Calculated properties

We ran PBE0-D3(BJ)//ωB97X-D3(BJ) on the gas-phase oxidative addition Ir(CH2CHCH2)(CO)2 + CH3CH2I → Ir(CH2CHCH2)(C2H5)I(CO)2 (remark: the same calculation in ωB97M-V missed its lab check on transition metals' reaction enthalpies; the path may end in a higher isomer of the product) and found that its enthalpy of reaction at 298 K is -83.6 kJ mol⁻¹.
We ran PW6B95-D3(BJ)//ωB97X-D3(BJ) on the gas-phase reaction Ga(CH3O)(CH3)2 + CH3OH → Ga(CH3O)2(CH3) + CH4 and found that its enthalpy of reaction at 298 K is -74.5 kJ mol⁻¹.
When the homogeneous gas-phase step Sb(N(CH3)2)3 + O ⟶ OH + Sb(CH3NCH2)(N(CH3)2)2 is calculated with r2SCAN-D4//ωB97X-D3(BJ), the enthalpy of reaction at 298 K is -76.5 kJ mol⁻¹.
We ran r2SCAN-D4//ωB97X-D3(BJ) on the gas-phase reaction SnClF + HF → SnF2 + HCl and found that its enthalpy of reaction at 298 K is 15.8 kJ mol⁻¹.
We ran r2SCAN-D4//ωB97X-D3(BJ) on the gas-phase protolysis YCp3 + HCl → YCp2Cl + CpH (remark: the same calculation in ωB97M-V missed its lab check on transition metals' reaction enthalpies) and found that its enthalpy of reaction at 298 K is -50.2 kJ mol⁻¹.
We ran rev-vdW-DF2//PBE0-D3(BJ) on the gas-phase reaction Zn(C2H5)2 → Zn(CH3CH) + C2H6 (remark: not checked against measurements) and found that its reaction enthalpy at 298 K is 237.3 kJ mol⁻¹.
When the gas-phase ligand exchange MoO2(acac)2 + Zn(C2H5)2 → MoO2(C2H5)(acac) + Zn(C2H5)(acac) (acac: acetylacetonate) is calculated with ωB97M-V//ωB97X-D3(BJ) (remark: not checked against measurements), the enthalpy of reaction at 298 K is -28.5 kJ mol⁻¹, the ΔG_r at 1 bar and 100 °C is -34.9 kJ mol⁻¹, the ΔG_r at 1 bar and 200 °C is -36.8 kJ mol⁻¹, the ΔG_r at 1 bar and 300 °C is -38.7 kJ mol⁻¹ and the ΔG_r at 1 bar and 400 °C is -40.6 kJ mol⁻¹.
When the bimolecular gas-phase abstraction step SiCl3 + VOCl3 → SiCl4 + VOCl2 is calculated with ωB97M-V//ωB97X-D3(BJ) (remark: this method missed its lab check on transition metals' reaction enthalpies), the enthalpy of reaction at 298 K is -176.2 kJ mol⁻¹, the ΔG_r at 1 bar and 100 °C is -174.6 kJ mol⁻¹, the ΔG_r at 1 bar and 200 °C is -173.8 kJ mol⁻¹, the ΔG_r at 1 bar and 300 °C is -173.0 kJ mol⁻¹ and the ΔG_r at 1 bar and 400 °C is -172.1 kJ mol⁻¹.
We ran ωB97M-V//ωB97X-D3(BJ) on the gas-phase reaction MoO2Br2 + Si(OH)3(Si(OH)3) → MoO2(Si(OH)3)Br + SiBr(OH)3 (second reactant: a molecular model of an oxygen vacancy, which is an Si-Si bond; surface modeled: silica) (remark: not checked against measurements; a species has a lower, rearranged form) and found that its enthalpy of reaction at 298 K is -2.5 kJ mol⁻¹, its ΔG_r at 1 bar and 100 °C is -10.9 kJ mol⁻¹, its ΔG_r at 1 bar and 200 °C is -12.9 kJ mol⁻¹, its ΔG_r at 1 bar and 300 °C is -14.9 kJ mol⁻¹ and its ΔG_r at 1 bar and 400 °C is -16.8 kJ mol⁻¹.
When the ligand redistribution Ti(CH3)3Cl(g) + Al(CH3)3(g) → Ti(CH3)4(g) + Al(CH3)2Cl(g) is calculated with PBE0-D3(BJ)//ωB97X-D3(BJ) (remark: not checked against measurements), the enthalpy of reaction at 298 K is 31.9 kJ mol⁻¹.
We ran CCSD(T)//ωB97X-D3(BJ) on the ligand redistribution MoH(O)2Cl(g) + AlH3(g) → MoH2(O)2(g) + AlH2Cl(g) (remark: not checked against measurements) and found that its enthalpy of reaction at 298 K is -9.7 kJ mol⁻¹.
When the bimolecular gas-phase abstraction step GeH3 + MoOCl4 → GeH3Cl + MoOCl3 is calculated with CCSD(T)//ωB97X-D3(BJ) (remark: the same calculation in ωB97M-V missed its lab check on transition metals' reaction enthalpies), the enthalpy of reaction at 298 K is -210.9 kJ mol⁻¹.
We ran PW6B95-D3(BJ)//ωB97X-D3(BJ) on the gas-phase protolysis Rh(C2H4)2Cp + HBr → Rh(C2H4)2Br + CpH (remark: the same calculation in ωB97M-V missed its lab check on transition metals' reaction enthalpies) and found that its enthalpy of reaction at 298 K is 70.5 kJ mol⁻¹.
We ran ωB97M-V//ωB97X-D3(BJ) on the gas-phase ligand exchange SiH2I2 + SiH2I2 → SiHI3 + SiH3I (remark: not checked against measurements) and found that its enthalpy of reaction at 298 K is 1.1 kJ mol⁻¹, its ΔG_r at 1 bar and 100 °C is 5.2 kJ mol⁻¹, its ΔG_r at 1 bar and 200 °C is 6.5 kJ mol⁻¹, its ΔG_r at 1 bar and 300 °C is 7.8 kJ mol⁻¹ and its ΔG_r at 1 bar and 400 °C is 9.2 kJ mol⁻¹.
When the ligand redistribution Ir(CH3)F5(g) + Al(CH3)3(g) → Ir(CH3)2F4(g) + Al(CH3)2F(g) is calculated with CCSD(T)//ωB97X-D3(BJ) (remark: not checked against measurements; strong spin-orbit coupling is left out), the enthalpy of reaction at 298 K is -324.7 kJ mol⁻¹.
When the gas-phase reaction Sn(OH)3Cl + H2O → Sn(OH)4 + HCl is calculated with r2SCAN-D4//ωB97X-D3(BJ), the enthalpy of reaction at 298 K is 56.7 kJ mol⁻¹.
When the gas-phase abstraction Cu(hfac)(vtms) + CH3 → Cu(Si(CH2)(CH3)2(CHCH2))(hfac) + CH4 (hfac: hexafluoroacetylacetonate, vtms: vinyltrimethylsilane, SiC5H12) is calculated with PBE0-D3(BJ)//ωB97X-D3(BJ) (remark: the same calculation in ωB97M-V missed its lab check on transition metals' reaction enthalpies), the enthalpy of reaction at 298 K is -13.6 kJ mol⁻¹.
When the gas-phase addition reaction of MoO2Br2 with HBr giving MoO(OH)Br3 is calculated with r2SCAN-D4//ωB97X-D3(BJ) (remark: not checked against measurements), the enthalpy of reaction at 298 K is -2.4 kJ mol⁻¹.
We ran ωB97M-V//ωB97X-D3(BJ) on the gas-phase protolysis GaF3 + CH3CH2OH → Ga(CH3CH2O)F2 + HF and found that its enthalpy of reaction at 298 K is 15.1 kJ mol⁻¹, its ΔG_r at 1 bar and 100 °C is 19.5 kJ mol⁻¹, its ΔG_r at 1 bar and 200 °C is 21.3 kJ mol⁻¹, its ΔG_r at 1 bar and 300 °C is 23.0 kJ mol⁻¹ and its ΔG_r at 1 bar and 400 °C is 24.7 kJ mol⁻¹.
When the gas-phase protolysis NiCp(NO) + CH3OH → Ni(CH3O)(NO) + CpH is calculated with PW6B95-D3(BJ)//ωB97X-D3(BJ) (remark: the same calculation in ωB97M-V missed its lab check on transition metals' reaction enthalpies; spin-contaminated), the enthalpy of reaction at 298 K is 122.6 kJ mol⁻¹.
We ran ωB97M-V//ωB97X-D3(BJ) on the gas-phase silylation reaction VOCl3 + SiHCl3 → VO(SiCl3)Cl2 + HCl (remark: not checked against measurements; a species has a lower, rearranged form) and found that its enthalpy of reaction at 298 K is 92.0 kJ mol⁻¹, its ΔG_r at 1 bar and 100 °C is 96.2 kJ mol⁻¹, its ΔG_r at 1 bar and 200 °C is 98.6 kJ mol⁻¹, its ΔG_r at 1 bar and 300 °C is 101.0 kJ mol⁻¹ and its ΔG_r at 1 bar and 400 °C is 103.6 kJ mol⁻¹.
We ran r2SCAN-D4//ωB97X-D3(BJ) on the ligand redistribution Ga(C2H5)3(g) + SiCl(CH3)3(g) → Ga(C2H5)2Cl(g) + Si(CH2CH3)(CH3)3(g) (remark: not checked against measurements) and found that its enthalpy of reaction at 298 K is -44.8 kJ mol⁻¹.
When the vapor-phase protonolysis of Al(N(CH3)2)3 with CH3SH, yielding Al(N(CH3)2)2(CH3S) + HN(CH3)2 is calculated with PBE0-D3(BJ)//ωB97X-D3(BJ), the enthalpy of reaction at 298 K is -22.4 kJ mol⁻¹.
We ran ωB97M-V//ωB97X-D3(BJ) on the gas-phase ligand exchange Ir(acac)(cod) + BCl3 → Ir(cod)Cl + BCl2OC(CH3)(CHC(CH3)(O)) (acac: acetylacetonate, cod: 1,5-cyclooctadiene) (remark: not checked against measurements) and found that its enthalpy of reaction at 298 K is -27.2 kJ mol⁻¹, its ΔG_r at 1 bar and 100 °C is -35.1 kJ mol⁻¹, its ΔG_r at 1 bar and 200 °C is -37.3 kJ mol⁻¹, its ΔG_r at 1 bar and 300 °C is -39.4 kJ mol⁻¹ and its ΔG_r at 1 bar and 400 °C is -41.5 kJ mol⁻¹.